Computed values

Calculations on BaYCl5 (C2/c) with r2SCAN+rVV10 yield an energy separation between the two highest valence bands of 0.00 eV. With r2SCAN meta-GGA, we obtain for SrZrO<sub>3</sub> (strontium zirconium oxide) (R-3, rhombohedral) an energy separation between the two highest valence bands of 0.01 eV.